Calculated properties

We ran PET-OMat-S (machine-learned potential) on Pd2NiPt3Si4 [Amm2] and found that its bulk modulus B is 176 GPa.
We ran r2SCAN meta-GGA on In substituting for Ge (site 1 of 3) in Ca2Ir3NiGe4 [C222] (1 in 12) and found that its density of states within about 0.4 eV of the Fermi energy is 0.524 states/eV per atom.
When Cu substituting for In in corundum-type In2O3 [R-3c] (6.25% Cu) is calculated with r2SCAN meta-GGA, the total spin magnetic moment of the cell is 2 μ_B and the highest spin magnetic moment among all atomic sites is 0.995 μ_B.
We ran mBEEF on IrPt4Pd3 [C2/m] and found that its density of states within about 0.4 eV of the Fermi energy is 1.411 states/eV per atom.
We ran r2SCAN meta-GGA on CaMgCo3O8 [Cm] and found that its net magnetic moment μ is 0.23 μB per atom.
When a neutral Nb antisite on the Ta site (Nb_Ta) in TaNb4Ge3 [C2/c] (simulation box of 32 atoms) is calculated with r2SCAN meta-GGA, the density of states within about 0.4 eV of the Fermi energy is 0.514 states/eV per atom.
We ran DFT (PBEsol) on the (1 1 0) facet of Zr3FeN [Cmcm] (9.3 Å slab) and found that its density of states within about 0.2 eV of the Fermi energy is 0.845 states/eV per atom.
When the (10-10) facet of MgFe2 [P63/mmc] (4.1 Å slab) is calculated with HSE12, the density of states within about 0.2 eV of the Fermi energy is 0.205 states/eV per atom, the degree of spin polarisation around E_F is 7.84 % and the highest spin magnetic moment among all atomic sites is 3.222 μ_B.
When the (0001) facet of TaNi3 [P63/mmc] (8.5 Å slab) is calculated with TASK, the vacuum work function is 4.61 eV.
When the (1 0 0) facet of Hg2ZnO3 [Cmc21] (15.8 Å slab) is calculated with r2SCAN meta-GGA, the E_surf is 0.55 J/m².
We ran r²SCAN+rVV10 on a neutral missing Se atom (v_Se) in ordered WS0.5Se0.5Te [P3m1] (pure-element reservoirs, 24-atom supercell) and found that its defect formation energy is 3.45 eV.
When Mo substituting for Cu in PtCu3 [Pm-3m] (1 in 24) is calculated with r2SCAN meta-GGA, the energy of substitution is 0.73 eV.
When Nb2MoS5Se [Cm] is calculated with r²SCAN+D3(BJ), the density of states within about 0.4 eV of the Fermi energy is 0.607 states/eV per atom, the polycrystalline shear modulus in the Voigt-Reuss-Hill approximation is 33.47 GPa, the isotropic Young's modulus in the Voigt–Reuss–Hill (VRH) scheme is 83.05 GPa and the ν_VRH is 0.240.
When a neutral missing Al atom (v_Al) in Al2WO6 [P-31m] (simulation box of 27 atoms) is calculated with r2SCAN meta-GGA, the average outward relaxation of the first-neighbor shell around the defect is 0.156 angstrom and the maximum host-atom displacement is 0.157 angstrom.
When the (110) surface of Y2IrNi [Fm-3m] (9.5 Å film) is calculated with HSE06 hybrid DFT, the calculated bandgap is 0.00 eV.
When the (1 1 0) facet of B2 GdAl [Pm-3m] (5.1 Å slab) is calculated with DFT (PBEsol), the mean nearest-neighbour distance is 3.088 angstrom, the film thickness (nucleus to nucleus) is 3.114 angstrom and the minimum distance between any two atoms is 3.088 angstrom.